First-principles data

Calculations on Ge5Si7C4 in Pm, monoclinic (external pressure of 20 GPa) with PBEsol yield a volume of 13.3 Å³ per atom.
Calculations on Mg3CrO6 in R3, rhombohedral with LDA+U yield a volume of 9.6 Å³ per atom.
Calculations on YNb2Al4 in I4/mmm, tetragonal with HSEsol yield a lowest optical phonon at the zone centre (negative if imaginary) of 136.7 cm⁻¹.
Calculations on Gd3Si7 in Cmmm, orthorhombic with PBEsol yield a volume of 18.5 Å³ per atom.